Computed values

CH3OH(ads) → CH2OH(ads) + H(ads) on Rh(111) at a CO precoverage of 6.0 nm⁻², 1.01 nm² cell by harmonic transition-state theory on r2SCAN+rVV10//rev-vdW-DF2 (remark: the same calculation in rev-vdW-DF2 missed its lab check on clean surfaces' barriers; the slab's lower magnetic state isn't used) -> log10 of the forward rate constant in s⁻¹ (200 °C) 6.6, log10 of the forward rate constant in s⁻¹ (300 °C) 7.6, log10 of the forward rate constant in s⁻¹ (400 °C) 8.4, log10 of the backward rate constant in s⁻¹ (300 °C, per site at unit coverages) 6.9